DFT results

When Na₂CaHgSb₂ (space group Pmc2₁) is calculated with r2SCAN+rVV10, the average electron effective mass is 0.12 mₑ.
When La₃WN₅ (space group I4/mcm) is calculated with r²SCAN, the average electron effective mass is 1.50 mₑ.
We ran r²SCAN on Ra₃HgTa₂O₉ (space group P-3m1) and found that its average electron effective mass is 0.74 mₑ.
We ran r²SCAN on BiSc(BO₃)₂ (space group R-3) and found that its average electron effective mass is 1.10 mₑ.
When C4H2N5NaO (space group P21/c) is calculated with r2SCAN+rVV10, the average electron effective mass is 9.60 mₑ.
We ran r2SCAN+rVV10 on SbOF₃ (space group P4₂/mnm) and found that its average electron effective mass is 0.63 mₑ.
When SrGeWO6 (space group P312) is calculated with r²SCAN, the average electron effective mass is 0.88 mₑ.
We ran r²SCAN on Rb₂RhF₅ (space group P4/mmm) and found that its average electron effective mass is 0.80 mₑ.
We ran r²SCAN on TlV2SbO8 (space group Pnma) and found that its average electron effective mass is 3.30 mₑ.
When AgCoScF6 (space group P-31c) is calculated with r2SCAN+U, the average electron effective mass is 0.85 mₑ.
When HgSO₄·3H₂O (space group Cc) is calculated with r2SCAN+rVV10, the average electron effective mass is 0.66 mₑ.
We ran r2SCAN+rVV10 on CsGdTe₄ (space group P4/nbm) and found that its average electron effective mass is 0.77 mₑ.
When Fr₂LiEuBr₆ (space group Fm-3m) is calculated with r2SCAN+rVV10, the average electron effective mass is 11.00 mₑ.
We ran r2SCAN+rVV10 on K₂AcNpS₄ (space group P2/m) and found that its average electron effective mass is 0.75 mₑ.
We ran r²SCAN on Rb3BiSb2O6 (space group P-3m1) and found that its average electron effective mass is 0.45 mₑ.
When Ba₂SrMoO₆ (space group C2/m) is calculated with r²SCAN, the average electron effective mass is 1.00 mₑ.
We ran r²SCAN on MgGa₂F₆ (space group C2/c) and found that its average electron effective mass is 0.77 mₑ.
We ran r2SCAN+U on Sr₂V₃O₈ (space group C2/m) and found that its average electron effective mass is 2.80 mₑ.
We ran r2SCAN+rVV10 on C₁₂H₈MnN₁₀ (space group P-1) and found that its average electron effective mass is 6.00 mₑ.
When Na₄Dy₃TmSe₈ (space group R-3m) is calculated with r2SCAN+rVV10, the average electron effective mass is 0.54 mₑ.
When CaBi₂Se₄ (space group Cmcm) is calculated with r2SCAN+rVV10, the average electron effective mass is 0.22 mₑ.
When CuSe6Cl2 (space group P-1) is calculated with r2SCAN+rVV10, the average electron effective mass is 4.30 mₑ.
We ran r2SCAN+rVV10 on C4H7NO4 (space group P21) and found that its average electron effective mass is 3.90 mₑ.
We ran r²SCAN on NaIn(AsO₄)F (space group C2/c) and found that its average electron effective mass is 0.42 mₑ.
We ran r2SCAN+rVV10 on Fr₂GaCl₅ (space group I4mm) and found that its average electron effective mass is 0.66 mₑ.
We ran r²SCAN on KSnO(PO4) (space group Pna21) and found that its average electron effective mass is 0.48 mₑ.
We ran r²SCAN on K₂TaPN₄ (space group I-4) and found that its average electron effective mass is 1.00 mₑ.
When NaAlOS (space group Pmc2₁) is calculated with r²SCAN, the average electron effective mass is 0.36 mₑ.
When Tl₃Ca₂UTe₆ (space group C2/m) is calculated with r2SCAN+rVV10, the average electron effective mass is 3.70 mₑ.
When CsCO (space group I4/mmm) is calculated with r²SCAN, the average electron effective mass is 0.56 mₑ.
When Mg2(O2)F5 (space group Cmmm) is calculated with r²SCAN, the average electron effective mass is 7.40 mₑ.
We ran r²SCAN on Sr2EuSbO6 (space group R-3) and found that its average electron effective mass is 6.90 mₑ.